We ran DFT (r2SCAN) on Ba$_4$Ge$_2$O (P2$_1$/m, monoclinic) and found that its electrons per atom (filled shells, Ba 5p) is 5.9, its band centre from the Fermi level (filled shells, Ba 5p) is -14.21 eV, its electrons per atom (filled shells, Ge 4s) is 1.7, its band centre from the Fermi level (filled shells, Ge 4s) is -7.68 eV, its electrons per atom (filled shells, Ge 4p) is 3.8 and its band centre from the Fermi level (filled shells, Ge 4p) is -1.45 eV.

We ran DFT (r2SCAN) on Ca$_{10}$Si$_3$O$_{24}$S$_3$F$_2$ (P$\bar{6}$, hexagonal) and found that its electrons per atom (filled shells, F 2p) is 5.8 and its band centre from the valence band top (filled shells, F 2p) is -3.44 eV.

When In$_4$PtPd$_3$Ba$_2$ (P$\bar{4}$m2, tetragonal) is calculated with DFT (r2SCAN), the electrons per atom (filled shells, Ba 5p) is 5.9, the band centre from the Fermi level (filled shells, Ba 5p) is -13.61 eV, the electrons per atom (filled shells, Pd 4d) is 9.4, the band centre from the Fermi level (filled shells, Pd 4d) is -2.90 eV, the electrons per atom (filled shells, Pt 5d) is 9.2 and the band centre from the Fermi level (filled shells, Pt 5d) is -2.94 eV.

When SnSr$_2$Ge$_2$ (P4/mbm, tetragonal) is calculated with DFT (r2SCAN), the electrons per atom (filled shells, Ge 4p) is 3.3 and the band centre from the Fermi level (filled shells, Ge 4p) is -1.98 eV.

When ReWScRa$_4$O$_{12}$ (R3m, rhombohedral) is calculated with DFT (r2SCAN), the electrons per atom (filled shells, O 2p) is 5.0 and the band centre from the valence band top (filled shells, O 2p) is -1.99 eV.

We ran r2SCAN+rVV10 on OsC$_4$O$_4$Cl$_2$ (tetracarbonyldichloroosmium(II)) (C2/c, monoclinic) and found that its electrons per atom (filled shells, Os 5d) is 6.6, its band centre from the valence band top (filled shells, Os 5d) is -3.26 eV, its electrons per atom (filled shells, C 2p) is 2.1, its band centre from the valence band top (filled shells, C 2p) is -6.01 eV, its electrons per atom (filled shells, O 2p) is 4.3 and its band centre from the valence band top (filled shells, O 2p) is -6.08 eV.

We ran DFT (r2SCAN) on GaAg$_3$Y$_2$ (Pmm2, orthorhombic) and found that its electrons per atom (filled shells, Ga 4p) is 2.6 and its band centre from the Fermi level (filled shells, Ga 4p) is -2.16 eV.

We ran r2SCAN+U on VCoRbF$_6$ (C2/c, monoclinic) and found that its electrons per atom (filled shells, Rb 4p) is 6.0, its band centre from the valence band top (filled shells, Rb 4p) is -10.64 eV, its electrons per atom (filled shells, Co 3d) is 7.1, its band centre from the valence band top (filled shells, Co 3d) is -2.94 eV, its electrons per atom (filled shells, V 3d) is 2.9 and its band centre from the valence band top (filled shells, V 3d) is -2.59 eV.

We ran DFT (r2SCAN) on HgAc$_2$F$_8$ (C2/m, monoclinic) and found that its electrons per atom (filled shells, F 2p) is 5.6 and its band centre from the valence band top (filled shells, F 2p) is -1.80 eV.

When Fe$_3$Mn$_2$ (C2/c, monoclinic) is calculated with DFT (r2SCAN), the electrons per atom (filled shells, Mn 3d) is 5.7, the band centre from the Fermi level (filled shells, Mn 3d) is -2.30 eV, the electrons per atom (filled shells, Fe 3d) is 6.7 and the band centre from the Fermi level (filled shells, Fe 3d) is -2.62 eV.

When C$_7$H$_9$N$_2$O$_4$P (P$\bar{1}$, triclinic) is calculated with r2SCAN+rVV10, the electrons per atom (filled shells, C 2p) is 2.8, the band centre from the valence band top (filled shells, C 2p) is -4.28 eV, the electrons per atom (filled shells, H 1s) is 0.5, the band centre from the valence band top (filled shells, H 1s) is -6.07 eV, the electrons per atom (filled shells, P 3p) is 1.1 and the band centre from the valence band top (filled shells, P 3p) is -5.12 eV.

We ran r2SCAN+rVV10 on (C$_4$H$_8$N$_{10}$)Cl$_2$·2H$_2$O (P$\bar{1}$, triclinic) and found that its electrons per atom (filled shells, C 2p) is 2.1, its band centre from the valence band top (filled shells, C 2p) is -6.14 eV, its electrons per atom (filled shells, H 1s) is 0.5, its band centre from the valence band top (filled shells, H 1s) is -7.36 eV, its electrons per atom (filled shells, O 2p) is 5.0 and its band centre from the valence band top (filled shells, O 2p) is -3.75 eV.

When C$_{14}$H$_{12}$BrNO$_2$ (Pc, monoclinic) is calculated with r2SCAN+rVV10, the electrons per atom (filled shells, C 2p) is 2.7, the band centre from the valence band top (filled shells, C 2p) is -5.32 eV, the electrons per atom (filled shells, H 1s) is 0.7, the band centre from the valence band top (filled shells, H 1s) is -6.20 eV, the electrons per atom (filled shells, O 2p) is 4.4 and the band centre from the valence band top (filled shells, O 2p) is -4.93 eV.

When Zr$_2$AsTe$_2$ (R$\bar{3}$m, rhombohedral) is calculated with r2SCAN+rVV10, the electrons per atom (filled shells, Zr 4d) is 3.0, the band centre from the Fermi level (filled shells, Zr 4d) is -2.94 eV, the electrons per atom (filled shells, As 4s) is 1.5, the band centre from the Fermi level (filled shells, As 4s) is -11.86 eV, the electrons per atom (filled shells, As 4p) is 3.8 and the band centre from the Fermi level (filled shells, As 4p) is -3.99 eV.

We ran DFT (r2SCAN) on SnRh$_4$Y$_5$ (P4/mmm, tetragonal) and found that its electrons per atom (filled shells, Y 4d) is 2.0, its band centre from the Fermi level (filled shells, Y 4d) is -2.50 eV, its electrons per atom (filled shells, Rh 4d) is 8.4, its band centre from the Fermi level (filled shells, Rh 4d) is -2.51 eV, its electrons per atom (filled shells, Sn 5s) is 1.4 and its band centre from the Fermi level (filled shells, Sn 5s) is -7.41 eV.

We ran r2SCAN+rVV10 on ordered Hg$_{0.5}$Cd$_{0.5}$Te (Cm, monoclinic) and found that its electrons per atom (filled shells, Hg 5d) is 10, its band centre from the valence band top (filled shells, Hg 5d) is -6.83 eV, its electrons per atom (filled shells, Cd 4d) is 10, its band centre from the valence band top (filled shells, Cd 4d) is -8.53 eV, its electrons per atom (filled shells, Te 5s) is 1.9 and its band centre from the valence band top (filled shells, Te 5s) is -11.11 eV.

We ran r2SCAN+U on NiCr$_3$O$_6$H$_6$Cl$_2$ (R$\bar{3}$m, rhombohedral) and found that its electrons per atom (filled shells, Ni 3d) is 8.2, its band centre from the valence band top (filled shells, Ni 3d) is -4.21 eV, its electrons per atom (filled shells, Cr 3d) is 4.4, its band centre from the valence band top (filled shells, Cr 3d) is -1.54 eV, its electrons per atom (filled shells, O 2p) is 5.1 and its band centre from the valence band top (filled shells, O 2p) is -5.65 eV.

When KGaZrCl6 (P42nm) is calculated with r2SCAN+rVV10, the electrons per atom (filled shells, K 3p) is 6.0, the band centre from the valence band top (filled shells, K 3p) is -12.04 eV, the electrons per atom (filled shells, Ga 4s) is 1.9, the band centre from the valence band top (filled shells, Ga 4s) is -2.26 eV, the electrons per atom (filled shells, Ga 4p) is 0.8 and the electrons per atom (filled shells, Zr 4d) is 2.4.

When La$_8$Sb$_5$Se (I$\bar{4}$, tetragonal) is calculated with r2SCAN+rVV10, the electrons per atom (filled shells, Sb 5p) is 3.6, the band centre from the Fermi level (filled shells, Sb 5p) is -2.54 eV, the electrons per atom (filled shells, Se 4p) is 4.4 and the band centre from the Fermi level (filled shells, Se 4p) is -4.28 eV.

We ran DFT (r2SCAN) on Si2ON2 (Cmc21) and found that its electrons per atom (filled shells, Si 3p) is 1.0, its band centre from the valence band top (filled shells, Si 3p) is -5.08 eV, its electrons per atom (filled shells, O 2p) is 5.2, its band centre from the valence band top (filled shells, O 2p) is -3.97 eV, its electrons per atom (filled shells, N 2p) is 4.6 and its band centre from the valence band top (filled shells, N 2p) is -3.52 eV.

When NiTi$_6$Te$_2$ (P$\bar{6}$2m, hexagonal) is calculated with DFT (r2SCAN), the electrons per atom (filled shells, Ti 3d) is 3.1, the band centre from the Fermi level (filled shells, Ti 3d) is -1.57 eV, the electrons per atom (filled shells, Ni 3d) is 8.7, the band centre from the Fermi level (filled shells, Ni 3d) is -2.81 eV, the electrons per atom (filled shells, Te 5s) is 1.6 and the band centre from the Fermi level (filled shells, Te 5s) is -13.37 eV.

We ran DFT (r2SCAN) on Ni6Zn5Sn (Cmmm) and found that its electrons per atom (filled shells, Sn 5p) is 3.4 and its band centre from the Fermi level (filled shells, Sn 5p) is -4.62 eV.

When CsAcSe$_2$O$_6$ (C2/c, monoclinic) is calculated with DFT (r2SCAN), the electrons per atom (filled shells, Cs 5p) is 6.0, the band centre from the valence band top (filled shells, Cs 5p) is -6.30 eV, the electrons per atom (filled shells, Ac 6d) is 1.0, the band centre from the valence band top (filled shells, Ac 6d) is -3.06 eV, the electrons per atom (filled shells, Ac 5f) is 0.4 and the band centre from the valence band top (filled shells, Ac 5f) is -2.55 eV.

When Fr2Pb(NO3)2Cl2 (#141) is calculated with DFT (r2SCAN), the electrons per atom (filled shells, Cl 3p) is 5.6, the band centre from the valence band top (filled shells, Cl 3p) is -1.85 eV, the electrons per atom (filled shells, O 2p) is 4.5 and the band centre from the valence band top (filled shells, O 2p) is -3.71 eV.